DFT results

ωB97X-D3(BJ) run on post-reaction complex of the gas-phase protolysis RhCl2I + HI → RhClI2 + HCl, in the S = 1 spin state finished: hydrogen–chlorine distance for the bond that the reaction forms = 1.30 angstrom, H-Cl MBO (bond formed on reaction) = 0.90
ωB97X-D3(BJ) run on the reactant complex of the gas-phase protolysis WOCl4 + CH3C(O)OH → WO(CH3C(O)O)Cl3 + HCl, singlet finished: hydrogen–chlorine distance for the bond that the reaction forms = 2.14 angstrom, H-Cl MBO (bond formed on reaction) = 0.12